Task: estimate the r2SCAN+rVV10//rev-vdW-DF2 result for an atomic Cl adsorbate on the Si-terminated TiSi(210) slab (bulk lattice parameters b < c < a) (remark: the same calculation in rev-vdW-DF2 missed its lab check).
Answer: adsorption energy (negative if bound) -3.76 eV and formation energy (against HCl(g) and H2(g)) -1.49 eV

Q: What does RPBE//rev-vdW-DF2 give for bond scission in adsorbed C₂H₄ to give 2 CH₂* on the Al/Co-terminated surface of CoAl(110) (remark: the program warned about an electronic state)?
A: The activation barrier from the adsorbed reactant is 1.20 eV and the energy of the transition state relative to the gas-phase reactant is 0.59 eV.

Q: What does r2SCAN on r2SCAN+rVV10 geometries give for reacted CoCp(CO)2 (split into C6H5CoO (on Ru) and CO (on Ru)) on adsorbate-free Ru(0001) (at a coverage of 0.99/nm²) (remark: other products may be lower)?
A: The work function with the adsorbate is 4.55 eV.

Q: What does optB88-vdW//rev-vdW-DF2 give for CHOH adsorbed on Rh(111) precovered with 6.0 Cl per nm² (1.01 nm² cell) (remark: the same calculation in rev-vdW-DF2 missed its lab check on clean surfaces)?
A: The formation energy (against CH4(g), H2O(g) and H2(g)) is 1.23 eV and the change in adsorption energy from the clean surface (positive if weaker) is 0.03 eV.

Q: What does r2SCAN+rVV10 give for an N atom (in C2H6NSi; bonded to 2 C and Si) of reacted SiH3(NMe2) (split into C2H6NSi (on Ir) and 3 × H (on Ir)) on adsorbate-free Ir(111) (at a coverage of 0.98/nm²) (remark: other products may be lower)?
A: The bond length N-C is 1.45 Å, the bond length N-Si is 1.68 Å and the height above the adsorbate-free surface's top heavy atom is 3.4 Å.

Task: estimate the DD-PBE0 result for H₂ as a molecular interstitial in an amorphous Ga₂O₃ matrix (relative to H₂ in the gas phase, for E_F at the conduction band minimum) (remark: a learned potential made the glass; not checked against measurements).
Answer: standard deviation over sites beside voids of the formation energy (charge 0, where H2 stays whole) 0.15 eV

Task: estimate the r2SCAN+rVV10 result for trimethylchlorosilane (TMCS) adsorbed on clean Cu(100) (molecular adsorption, coverage 0.99 nm⁻²).
Answer: shortest bond from adsorbate Cl to surface Cu 2.55 Å and largest change in Si-Cl bond length on adsorption 0.043 Å

Task: estimate the rev-vdW-DF2 result for adsorbed layer of C atoms on Co(0001) (slab area 0.85 × 10⁻¹⁴ cm² per cell) (remark: not checked against measurements; the surface itself rearranges; may be far too high, as forms that rebuild the surface were set aside).
Answer: mean formation energy per adsorbate (11.8 per nm², against CH4(g) and H2(g)) 1.64 eV and mean formation energy per adsorbate (14.1 per nm², against CH4(g) and H2(g)) 1.67 eV

Q: What does transition-state theory on rev-vdW-DF2//r2SCAN+rVV10 give for the reaction O-H* + MoCl5 → O-MoCl4* + HCl at a full inhibitor layer of 1-octanethiol (bound by OctSH + OH* → C8H17S* + H2O; 4.5 per nm²) on amorphous Al2O3 with 7.2 OH per nm² (1.11 nm² cell, gas at 10 Pa) (remark: not checked against measurements; a higher saddle may lie on the way; from a constrained structure, not a true saddle; one patch of a glass that a learned potential made; the slab has a lower form; with estimated vibrations)?
A: The log10 of the rate constant of the reaction from the adsorbed state in s⁻¹ (400 °C) is -9.1.

Task: estimate the r2SCAN+rVV10 result for layered hexagonal (held flat) GaN with Zn on 16.7% of the cation sites and Ta on 8.33% of the cation sites (stress-free, one quasi-random Ga36Zn8Ta4N48 cell) (remark: not checked against measurements).
Answer: lattice constant a 3.348 Å and lattice constant c 4.658 Å

Q: What does PBEsol give for the band of the rock of CH3 bonded to Si (the highest in wavenumber of 3 such; 2 modes per cell) at the reacting site after the step O-H* + SiMe3(NMe2) → O-SiMe2(NMe2)* + CH4 on a-SiO₂ with 4.1 surface OH sites per nm² (computational cell 1.5 nm² in area) (remark: such values missed their lab check in r2SCAN+rVV10; one small patch, and a learned potential made the glass; the product may have lower forms)?
A: The harmonic wavenumber (intensity-weighted mean) is 804 cm-1.

Q: What does scalar-relativistic r2SCAN give for an isolated K⁰–Tc⁰ atom pair (lowest state found, repulsive part of V(R), classical collision of moving Tc with stationary K, lab-frame projectile energy) (remark: not checked against measurements)?
A: The nuclear stopping cross section (at 350 eV) is 564 eV Å², the nuclear stopping cross section (at 1051 eV) is 1040 eV Å², the nuclear stopping cross section (at 3504 eV) is 1840 eV Å² and the nuclear stopping cross section (at 10512 eV) is 2700 eV Å².

Q: What does DLPNO-CCSD(T)/CBS//B3LYP-D4 plus ωB97M-V/SMD solvation with no outer waters and a literature proton hydration energy give for the acid dissociation [WO₂(C₂H₄O₂)(OH)₂(H₂O)] ⇌ [WO₂(C₂H₃O₂)(OH)₂(H₂O)]⁻ + H⁺ in water (ligand, in any protonation state: acetate) (remark: the same calculation in ωB97M-V/SMD missed its lab check; the method's mean absolute error on like measurements is 4.4 log units)?
A: The pKa at 25 °C is 1.8.

Q: What does PBEsol (partly with r2SCAN force constants) + T-matrix and Boltzmann transport give for the point defect Hf_Ga in zinc blende gallium phosphide (q = +1, no scattering by free electrons or holes) (remark: the same calculation in r2SCAN missed its lab check on dopants that give free carriers; the defect's scattering is probably a little low; from a small supercell, whose images affect the defect strongly)?
A: The threshold defect concentration (lowering the lattice thermal conductivity at 300 K by 10%) is 7.3e+17 cm⁻³ and the threshold defect concentration (lowering the lattice thermal conductivity at 300 K by 50%) is 1.9e+19 cm⁻³.

Q: What does r2SCAN+rVV10 give for the reaction Si-CH3 + H2 → Si-H + CH4 of one molecule with one Si-CH3 bond in amorphous hydrogenated silicon carbide (a-SiC:H) containing 42 at.% hydrogen (Si₄₀C₄₄H₆₀ model) (at one 1.88 Å bond picked as typical, with the attacked Si bonded to 4 C, and the leaving C to 3 H and 1 Si at angles of 106°, 108° and 120° to the bond, with the molecule beside it, before it reacts) (remark: the glass is a bond-switching model)?
A: The Bader charge of the attacked Si is 2.78 e, the Bader charge of the leaving C is -0.73 e, the Bader charge of the molecule's attacking H is 0.00 e and the Bader charge of the transferred H is -0.02 e.

Task: estimate the scalar-relativistic r2SCAN result for an isolated pair of neutral W and Au atoms (lowest electronic state found).
Answer: highest occupied orbital energy (1 Å apart) -5.04 eV, highest occupied orbital energy (1.1 Å apart) -5.24 eV, highest occupied orbital energy (1.2 Å apart) -5.06 eV, highest occupied orbital energy (1.3 Å apart) -4.70 eV, highest occupied orbital energy (1.4 Å apart) -4.30 eV and highest occupied orbital energy (1.5 Å apart) -3.89 eV